Crystal  Space group  Method  Remark  Energy of mixing from HfZr4Zn5 and HfTi4Zn5 in the P4/mmm structure [meV/atom]
Hf2Zr3Ti5Zn10  I4mm  HSE06  doubtful: it includes the strain energy of another functional's geometry  10.58